First-principles data

r²SCAN+rVV10 run on Cu(111) on KCl(001) finished: interface spacing = 2.90 Å
r²SCAN+rVV10 run on Cu(111) on Hf-ended SrHfO3(101) (orthorhombic perovskite structure) finished: interface spacing = 2.21 Å